Within GGA-PBEsol, a neutral N interstitial in KH2N in P21212 (32-atom cell) (remark: doubtful: the result may have an error that comes from the set-up or the analysis) is found to have a largest atomic spin magnetic moment of 0.162 μ_B.